At the r²SCAN+D3(BJ) level, a nanosheet of Co₂AsTe₂ (180°-twisted bilayer, Te-on-Te stacking) shows a lattice constant a of 3.588 Å, a mean distance to the nearest neighbour of 2.451 Å, a height between the outermost atoms of 14.68 Å and a spacing of the two layers' centres of 9.367 Å.